Computed values

Formula & Symmetry & Case & Theory & Remark & Calculated band gap [eV] \\
\hline
monoclinic In2GaScN4 & Pm & using the In2GaAlN4 cell parameters & r2SCAN meta-GGA & - & 1.52 \\
monoclinic LaBrCl2 & Pm & +3% uniaxial deformation along [100] & PBE0@PBE & - & 6.84 \\
Li6CoMnN4 & I222 & +1.5% biaxial strain in the (001) plane, other dimensions held & AM05 & doubtful & 0.00 \\
tetragonal Cd5Ge3H & I4/mcm & - & PBE+D3(BJ) & - & 0.00 \\